First-principles data

formula	theory	remark	adsorption energy at the base of the step, with respect to an isolated atom (negative means binding) [eV]
stepped Ag(100) surface with a single Sn adatom at a close-packed step	r2SCAN+rVV10	this method missed its lab check on metal adatoms	-3.788
isolated W adatom at the B-type step (triangular microfacet) on Ir(111)	r2SCAN+rVV10	this method missed its lab check on metal adatoms; the adatom is metastable, as it's lower once it enters or rearranges the surface; the program warned about an electronic state	-7.849
single Co atom adsorbed at an A-type, square-microfaceted step of Os(0001)	GGA-PBEsol	the same calculation in r2SCAN+rVV10 missed its lab check on metal adatoms	-6.129
single Al adatom at an A-type step on Al(111) with 50% W in the edge row, at every other site	RPBE	the same calculation in r2SCAN+rVV10 missed its lab check on metal adatoms; the adatom is metastable, as it's lower once it enters or rearranges the surface; probably depends on the cell's size; the added element's arrangement is assumed	-3.501
single adatom of Ru at a step of type A (square microfacet) on Ru(0001), its edge row having Si in every third site	GGA-PBEsol	the same calculation in r2SCAN+rVV10 missed its lab check on metal adatoms; functionals disagree on its spin; the added element's arrangement is assumed	-7.343
a single Nb adatom at a close-packed step of Pt(100)	RPBE	the same calculation in r2SCAN+rVV10 missed its lab check on metal adatoms; the adatom is metastable, as it's lower once it enters or rearranges the surface	-7.864
single Mg atom adsorbed at an A-type, square-microfaceted step of Ti(0001)	r2SCAN+rVV10	this method missed its lab check on metal adatoms	-2.400
single Al atom adsorbed at an A-type, square-microfaceted step of Zn(0001)	GGA-PBEsol	the same calculation in r2SCAN+rVV10 missed its lab check on metal adatoms; the adatom is metastable, as it's lower once it enters or rearranges the surface	-3.328